DFT results

GGA-PBE run on BiGaAl2Sb4 (P-4m2) finished: density = 5.093 g/cm³, mean distance to the nearest neighbour = 2.749 Å, lattice constant a = 4.483 Å, lattice constant c = 13.29 Å, mean distance from the Bi site to its 4 nearest neighbours = 3.068 Å
GGA-PBE run on monoclinic InGaO3 (C2/m) finished: density = 5.999 g/cm³, mean distance to the nearest neighbour = 1.925 Å, lattice constant a = 13.21 Å, lattice constant b = 3.269 Å, lattice constant c = 6.093 Å, β of the conventional cell = 101.8 °